Simulation summary

| Formula | Symmetry | Method | Result |
|---|---|---|---|
| Cu2Ru3Ba | P6/mmm | r2SCAN meta-GGA | formation energy from the elements 0.4 eV/atom |
| Fe2MoVAs4 | Pm | HISS | average DOS within approximately ±0.2 eV of the Fermi level 0.205 states/eV per atom; spin polarization ratio near the Fermi energy 25.11 %; largest on-site spin moment 3.006 μ_B |
| W4Pd5Pt3 | C2 | SOGGA | mean atomic volume 15 Å3/atom |
| CdPtSr2 | R3m | PET-MAD-S 1.6 (machine-learned potential) | lowest optical-branch frequency at the BZ center (negative for an imaginary mode) 64.64 cm-1 |